[PET-OMAD-S (machine-learned potential)] Al3GaAsSb3 [P3m1], -1.2% uniaxial strain along [0001]: lowest optical-branch frequency at the BZ center (negative for an imaginary mode) = 41.20 cm⁻¹